Simulation summary

* interstitial-type O defect near the boundary of non-crystalline ZrO$_2$ on non-crystalline Al$_2$O$_3$, 5.5 Å into the amorphous Al2O3 from interface 1, bonded to 2 Al + 1 O at charge 0, bonded to 4 Al at charge -2: DFT (r2SCAN) (remark: one site in one model; includes a wider rearrangement of the stack; not converged with the cell's size; the same calculation in HSE06 missed its lab check) 0/-2 trap level above the valence band edge of amorphous ZrO$_2$ 1.01 eV